First-principles data

TiNbZnSn in Pmmm was studied in r2SCAN, where its interband ε2 (3 eV) equals 13 and its interband ε2 (5 eV) equals 14. the Ag-Ga-Al compound AgGa<sub>2</sub>Al in R3m was studied in r2SCAN, where its interband ε2 (0.5 eV) equals 117, its interband ε2 (0.75 eV) equals 92, its interband ε2 (1 eV) equals 78, its interband ε2 (1.25 eV) equals 62, its interband ε2 (1.5 eV) equals 50 and its interband ε2 (2 eV) equals 25. Within r2SCAN, the Mg-Zr-Zn compound MgZr<sub>4</sub>Zn in P4/mmm is found to have an interband ε2 (0.5 eV) of 54, an interband ε2 (0.75 eV) of 39, an interband ε2 (1 eV) of 35, an interband ε2 (1.25 eV) of 36, an interband ε2 (1.5 eV) of 30 and an interband ε2 (2 eV) of 23. the Hf-Ag compound HfAg in P4/nmm was studied in r2SCAN, where its interband ε2 (0.5 eV) equals 5.2, its interband ε2 (0.75 eV) equals 5.7, its interband ε2 (1 eV) equals 13, its interband ε2 (1.25 eV) equals 17, its interband ε2 (1.5 eV) equals 22 and its interband ε2 (2 eV) equals 27. niobium molybdenum boride (NbMo<sub>3</sub>B<sub>4</sub>) in Amm2 was studied in r2SCAN, where its interband ε2 (0.5 eV) equals 97, its interband ε2 (0.75 eV) equals 61, its interband ε2 (1 eV) equals 42, its interband ε2 (1.25 eV) equals 32, its interband ε2 (1.5 eV) equals 26 and its interband ε2 (2 eV) equals 19. YMgPd4Ga2 in R-3m was studied in r2SCAN, where its interband ε2 (3 eV) equals 7.4 and its interband ε2 (5 eV) equals 6.9. the Mg-Pd-In compound Mg<sub>2</sub>Pd<sub>8</sub>In in C2/m was studied in r2SCAN, where its interband ε2 (3 eV) equals 10 and its interband ε2 (5 eV) equals 5.4. Within r2SCAN, the Mo-Cr-Ni-Ru compound MoCrNiRu in Pmmm is found to have an interband ε2 (0.5 eV) of 84, an interband ε2 (0.75 eV) of 83, an interband ε2 (1 eV) of 80, an interband ε2 (1.25 eV) of 65, an interband ε2 (1.5 eV) of 54 and an interband ε2 (2 eV) of 42. Within r2SCAN+rVV10, mercury indium bromide (HgInBr) in P4/nmm is found to have an interband ε2 (0.5 eV) of 0.23, an interband ε2 (0.75 eV) of 2.9, an interband ε2 (1 eV) of 3.2, an interband ε2 (1.25 eV) of 3.5, an interband ε2 (1.5 eV) of 4.4 and an interband ε2 (2 eV) of 7.0. Within r2SCAN, the Ag-Zn-Al compound Ag<sub>4</sub>Zn<sub>5</sub>Al<sub>2</sub> in P2/m is found to have an interband ε2 (0.5 eV) of 104, an interband ε2 (0.75 eV) of 86, an interband ε2 (1 eV) of 55, an interband ε2 (1.25 eV) of 42, an interband ε2 (1.5 eV) of 38 and an interband ε2 (2 eV) of 25. Within r2SCAN, the La-Rh-Ir-Ga compound La<sub>2</sub>RhIr<sub>3</sub>Ga<sub>4</sub> in P-4m2 is found to have an interband ε2 (3 eV) of 15 and an interband ε2 (5 eV) of 7.3. Within r2SCAN, the Mg-Au-Zn compound MgAu<sub>8</sub>Zn<sub>2</sub> in C2/m is found to have an interband ε2 (0.5 eV) of 123, an interband ε2 (0.75 eV) of 73, an interband ε2 (1 eV) of 44, an interband ε2 (1.25 eV) of 25, an interband ε2 (1.5 eV) of 16 and an interband ε2 (2 eV) of 9.2.